DFT results

We ran r2SCAN on HfKON [#29] and found that its quadrupole coupling size (Hf) is 1073 MHz, its highest NQR line (Hf) is 218 MHz, its field gradient Vzz (O) is -2.51 ×10²¹ V/m², its field gradient's asymmetry (O) is 0.27, its quadrupole coupling size (O) is 1.55 MHz and its highest NQR line (O) is 0.460 MHz.
We ran GW (G0W0 from r²SCAN) on SnBe2GeAs4 [#82] and found that its calculated least direct gap is 1.80 eV, its quasiparticle weight at valence top is 0.78, its quasiparticle weight at conduction bottom is 0.79, its calculated band gap with spin-orbit coupling is 1.40 eV and its calculated least direct gap with spin-orbit coupling is 1.70 eV.
When Li3Er2YSe6 [C2/m] is calculated with r2SCAN, the electrons per atom (filled shells, Er 5d) is 1.8, the electrons per atom (filled shells, Y 4d) is 1.8, the electrons per atom (filled shells, Se 4p) is 4.9 and the band centre from the valence band top (filled shells, Se 4p) is -1.90 eV.
We ran r2SCAN on CuRhNi2 [#8] and found that its volume is 12 Å³ per atom.
When ZrY2O5 [#62] is calculated with r2SCAN, the energy above hull is 30 meV/atom, the cohesive energy is 7.34 eV/atom and the density is 6.15 g/cm³.
We ran r²SCAN+U on MoWCa2O6 [#14] and found that its energy above hull is 20 meV/atom and its density is 6.23 g/cm³.
We ran r2SCAN on potassium hexafluorobromate [#166] and found that its nearest neighbours (Br–F) is 1.88 Å and its nearest neighbours (K–F) is 2.87 Å.
We ran r2SCAN on Ga3AuSc4 [#25] and found that its mean Bader charge (Sc) is 1.52 e, its mean Bader charge (Au) is -1.96 e and its mean Bader charge (Ga) is -1.37 e.
When Hf3NiCu2Al3 [P-62m] is calculated with r2SCAN, the mean Bader basin volume (Hf) is 14.8 Å³, the mean Bader basin volume (Ni) is 24.2 Å³, the mean Bader basin volume (Cu) is 21.9 Å³ and the mean Bader basin volume (Al) is 10.0 Å³.
We ran r2SCAN on SrCaNi4Sn2 [P-6m2] and found that its elastic constant (C11) is 175 GPa, its elastic constant (C12) is 80.1 GPa, its elastic constant (C13) is 19.1 GPa, its elastic constant (C33) is 90.6 GPa and its elastic constant (C44) is 16.6 GPa.
When Y2MgAu4Si3 [P-4m2] is calculated with r2SCAN, the plasma frequency is 4.20 eV, the rms Fermi velocity is 6.61 ×10⁵ m/s, the resistivity times mean free path is 19.9 ×10⁻¹⁶ Ω m², the lowest plasma frequency is 3.79 eV, the highest plasma frequency is 4.39 eV and the resistivity times mean free path along best axis is 18.1 ×10⁻¹⁶ Ω m².
We ran r2SCAN on RbSbAs2O8 [#147] and found that its bulk over shear modulus is 1.18, its longitudinal sound speed is 3.71 km/s, its transverse sound speed is 2.34 km/s, its mean sound speed is 2.58 km/s, its Debye temperature is 304 K and its minimum lattice thermal conductivity is 0.73 W/(m K).
When VZrB2 [#38] is calculated with r2SCAN, the bulk modulus is 200 GPa.
We ran r2SCAN on InRh5Sc2Si2 [#127] and found that its electrons per atom (filled shells, Sc 3d) is 1.7, its band centre from the Fermi level (filled shells, Sc 3d) is -2.80 eV, its electrons per atom (filled shells, Rh 4d) is 8.4, its band centre from the Fermi level (filled shells, Rh 4d) is -3.15 eV, its electrons per atom (filled shells, In 5s) is 1.1 and its band centre from the Fermi level (filled shells, In 5s) is -6.68 eV.
We ran r2SCAN on Ca2LaSbO6 [Pc] and found that its mean Bader basin volume (Ca) is 11.7 Å³, its mean Bader basin volume (La) is 18.4 Å³, its mean Bader basin volume (Sb) is 8.8 Å³ and its mean Bader basin volume (O) is 14.3 Å³.
When GaFeTa [#74] is calculated with r2SCAN, the site moments (Ta) is 0.03 μB, the site moments (Fe) is 2.33 μB and the site moments (Ga) is -0.04 μB.